Simulation summary

VMg3O4 in #13 by r2SCAN+U -> crystal density 4.11 g cm⁻³, ΔE vs. competing phases 4 meV atom⁻¹
NbCu2CsO4 in #140, (100) surface plane by r2SCAN -> surface energy 0.13 J/m²
sulvanite-type TaCu3Se4 in #215, substitutional As on the Se site (As_Se) by the study of a defect (r2SCAN+rVV10, against HSE06's band edges) -> defect formation enthalpy at mid-gap E_F under the growth conditions most favourable to the defect 0.67 eV
Ti4GdC2O4 in #36 by r2SCAN -> crystal density 6.18 g cm⁻³, ΔE vs. competing phases 63 meV atom⁻¹, cohesive energy E_c 6.92 eV per atom, DOS at the Fermi level 0.32 per eV per atom
Al2Ga2Zn3HgAs4S4 in #1 by r2SCAN -> crystal density 4.83 g cm⁻³, cohesive energy E_c 3.22 eV per atom
Al2Ca4As2Se3 in #166 by r2SCAN -> bulk modulus 57 GPa
Ca2Li3PN4 in #12, (110) surface plane by r2SCAN -> ionisation energy 2.84 eV
HfEu2N3 in #164, (10-12) surface plane by r2SCAN (remark: on (10−12)) -> r2SCAN activation energy for NH3 dissociation from the gas phase 0.00 eV
AlAgTi in #10 by r2SCAN -> cell volume per atom 16.5 Å³/atom
Lu14ZrTe18 in P1 by RPBE (remark: −0.70 eV and −0.45 eV on other faces) -> DFT (RPBE) adsorption energy for H* -0.43 eV
BeZn2CdTe4 in #82 by G0W0 with spin-orbit coupling -> calculated E_g 2.51 eV
Zn2BiBa3KGe3O14 in #4 by r2SCAN -> cell volume per atom 16.8 Å³/atom
AgBeGaTe3 in Cm by r2SCAN+rVV10 -> shear modulus G 23 GPa, elastic modulus 61 GPa
Rh in #162 by r2SCAN -> largest atomic magnetic moment 0.73 μ_B, magnetic polarization J 0.16 T, magnitude of the spin polarisation P at the Fermi energy 12 %
BaHf2N3 in P-3m1 by r2SCAN -> crystal density 10.44 g cm⁻³, ΔE vs. competing phases 41 meV atom⁻¹, cohesive energy E_c 6.50 eV per atom, DOS at the Fermi level 0.19 per eV per atom
BiCe3Ge4O16 in #5 by r2SCAN (remark: the magnetic order is undecided) -> largest atomic magnetic moment 0.10 μ_B, magnetic polarization J 0.03 T
Nb4S9 in R3m by r2SCAN+D4 -> magnetization M 0.00 μB per atom
V26Th in #229 by r2SCAN -> formation enthalpy 0.03 eV per atom
CdHf in #129 by r2SCAN -> magnetization M 0.00 μB per atom
SrAg2O2 in P41212 by HSE06 -> calculated E_g (direct) 2.59 eV, calculated band gap with SOC 2.55 eV
AlCa3As3 in #62, (001) surface plane by r2SCAN -> surface energy 0.63 J/m²
SnNb2B3 in #65 by r2SCAN -> magnetization M 0.00 μB per atom
Sr2MgTeO6 in C2/m by r2SCAN -> formation enthalpy -2.55 eV per atom
GaInLi2Te4 in #82, (102) surface plane by r2SCAN+rVV10 -> surface energy 0.46 J/m²
ZrCuNS in #166 by r2SCAN -> shear modulus G 61 GPa, elastic modulus 160 GPa
Hg2Zn2TeSe3 in C2, neutral Hg vacancy by r2SCAN+rVV10 -> net magnetic moment of the vacancy supercell relative to the pristine supercell 0.65 μ_B
LiMg16Zn15Te31F in Cm by HSEsol -> magnetization M 0.00 μB per atom
PaSr2N3 in #12 by r2SCAN+rVV10 -> cell volume per atom 17.2 Å³/atom
SrGe in #14, (100) surface plane by r2SCAN -> surface energy 0.49 J/m²
Bi2MgTe4 in R-3m by r2SCAN+rVV10 -> crystal density 6.94 g cm⁻³, ΔE vs. competing phases 9 meV atom⁻¹, cohesive energy E_c 2.89 eV per atom
SnSr2O3 in #14 by r2SCAN -> cell volume per atom 17.8 Å³/atom
HfCuKTeSe2 in #12 by r2SCAN -> bulk modulus 33 GPa